Calculated properties

| Crystal | Symmetry | System | Theory | Mean atomic volume [Å^3/atom] |
|---|---|---|---|---|
| V5Se4 | I4/m | +4.5% uniaxial strain along [100] | PET-OMAD-S (machine-learned potential) | 15.6 |